Simulation summary

formula, symmetry, system, functional, remark, substitutional energy [eV]
RbH3O2, Cc, "P incorporated on the O sublattice (P_O) (3-fold site), 1-in-12 replacement", DFT-r2SCAN, -, 5.11
Sc-Hf-Ir compound Sc2HfIr9, P4/mmm, "Cu incorporated on the Ir sublattice (Cu_Ir) (site 1 of 4), 1-in-18 replacement", r2SCAN+rVV10, -, 0.67
LaAu2ZnAl2, C2/m, "Ga substituting for Au, 1 in 8", GAM, doubtful: it includes the strain energy of another functional's geometry, -0.23
Sr-Mg-In compound Sr3Mg2In9, C2/m, "Ag incorporated on the In sublattice (Ag_In) (8-fold site), 1-in-18 replacement", DFT-HSE06, -, -0.14
W-Rh-Pt-Ni compound WRhPtNi, I-4m2, "Zn incorporated on the Pt sublattice (Zn_Pt), 1-in-8 replacement", AM05, doubtful: it includes the strain energy of another functional's geometry, 0.90
titanium rhodium nitride Ti2RhN, R-3m, "P incorporated on the N sublattice (P_N), 1-in-7 replacement", r2SCAN+SOC, doubtful: it includes the strain energy of another functional's geometry, 3.50
La6RhSb2, P31m, "Pb substituting for Sb, 1 in 6", DFT-r2SCAN, doubtful: it includes the strain energy of another functional's geometry, 1.22
Hf-Ag-Cu compound Hf2AgCu, P4mm, "Zn incorporated on the Ag sublattice (Zn_Ag), 1-in-8 replacement", DFT-PBEsol, -, 0.02
indium aluminum phosphide In2AlP3, Pm, "Ge incorporated on the Al sublattice (Ge_Al) (site 2 of 2), 1-in-4 replacement", DFT-PBEsol, -, 1.69
Cr-Rh compound CrRh, P4/mmm, "Co incorporated on the Rh sublattice (Co_Rh), 1-in-16 replacement", MS-PBEl, -, 0.37
BaGe7P12, R-3, "As incorporated on the P sublattice (As_P) (site 1 of 2), 1-in-24 replacement", DFT-PBEsol, -, 0.12
ilmenite nickel titanium trioxide, -, "Ir incorporated on the Ni sublattice (Ir_Ni), 1-in-8 replacement", DFT-PBEsol, -, 1.58
Ru-Al compound RuAl2, I4/mmm, "As incorporated on the Al sublattice (As_Al), 1-in-18 replacement", DFT-PBEsol, doubtful, 1.22
indium gallium phosphide In2GaP3, Pmm2, "Ge incorporated on the P sublattice (Ge_P) (site 4 of 4), 1-in-12 replacement", DFT-PBEsol, -, 1.40
Sr-Ca-Mg compound SrCa8Mg4, C2/m, "Hf incorporated on the Ca sublattice (Hf_Ca) (14-fold site), 1-in-16 replacement", DFT (LDA), doubtful: it includes the strain energy of another functional's geometry, 2.10
Mn2CoAl, F-43m, "Li substituting for Mn (next to 4 Co and 4 Mn), 1 in 16", DFT-r2SCAN, doubtful, 0.45
CaAl2O4 (calcium monoaluminate), P21/m, "Hf incorporated on the Al sublattice (Hf_Al) (site 2 of 2), 1-in-8 replacement", DFT-HSE06, doubtful, 3.18
Y-Ag-Al compound YAg8Al4, C2/m, "Cu incorporated on the Ag sublattice (Cu_Ag) (12-fold site), 1-in-16 replacement", DFT-r2SCAN, doubtful: it includes the strain energy of another functional's geometry, -0.05
Mg3Cd3S2Se4, P3m1, "Hg incorporated on the Cd sublattice (Hg_Cd) (next to 3 S and 1 Se), 1-in-12 replacement", DFT-PBEsol, -, 0.88
tantalum gallium nitride Ta10Ga6N, P-31m, "Al incorporated on the Ga sublattice (Al_Ga), 1-in-12 replacement", DFT-HSE06, -, 0.14
rubidium tin arsenide Rb2SnAs2, Ibam, "Te incorporated on the As sublattice (Te_As), 1-in-12 replacement", DFT (LDA), doubtful: it includes the strain energy of another functional's geometry, -0.14
hafnium zinc nitride Hf3Zn3N, Fd-3m, "Sb incorporated on the Hf sublattice (Sb_Hf), 1-in-12 replacement", DFT-PBEsol, -, 2.75
lithium manganese bromide Li2MnBr4, Cmmm, "Cd incorporated on the Li sublattice (Cd_Li), 1-in-8 replacement", DFT-PBEsol, doubtful, 3.10
Y2NCl3, Pbcn, "S incorporated on the Cl sublattice (S_Cl) (3-fold site), 1-in-12 replacement", r2SCAN+D3(BJ)-ATM, -, 2.86
LiFePO4 (lithium iron(II) phosphate), Cmcm, "Ga incorporated on the Fe sublattice (Ga_Fe), 1-in-4 replacement", DFT-HSE06, -, 2.91
titanium palladium sulfide Ti4PdS8, C2/m, "Br incorporated on the S sublattice (Br_S) (site 1 of 3), 1-in-16 replacement", TM, doubtful: it includes the strain energy of another functional's geometry, 0.14
MgHg2Te3, Cm, "I substituting for Te (next to 2 Hg and 2 Mg), 1 in 18", DFT-HSE06, doubtful: it includes the strain energy of another functional's geometry, 0.65
KNaPtTe2, Cmc21, "Cl substituting for Te (7-fold site), 1 in 12", DFT-r2SCAN, -, -0.02
zirconium ruthenium antimonide Zr5RuSb3, P63/mcm, "Ge incorporated on the Sb sublattice (Ge_Sb), 1-in-12 replacement", DFT-HSE06, -, -0.16
ordered Sn0.125Ge0.875, R3, "In incorporated on the Ge sublattice (In_Ge) (site 1 of 3), 1-in-28 replacement", vdW-DF3-opt2, doubtful: it includes the strain energy of another functional's geometry, 0.27
In3Ga2P4As, Cm, "Hg incorporated on the Ga sublattice (Hg_Ga) (site 2 of 2), 1-in-6 replacement", DFT-r2SCAN, doubtful, 1.78
bismuth nitride BiN9, P-1, "C incorporated on the N sublattice (C_N) (site 1 of 9), 1-in-36 replacement", rVV10, -, 2.11